First-principles data

compound, case, theory, remark, "electron affinity (E_vac − bulk E_C), higher-E_vac face [eV]", "χ (bulk CBM, lower-E_vac side) [eV]"
M-phase (P21/c) Hf0.5Zr0.5O2 (011) film with 8 layers of metal ions and vacuum on both sides, "Hf and Zr in alternate planes, with 1 NH3 taken up on each face per 38 Å² cell", one-shot HSE06 on r2SCAN+rVV10 orbitals and geometries, not checked against measurements; sensitive to the arrangement of H; the k-mesh can miss a band edge, 1.44, 1.41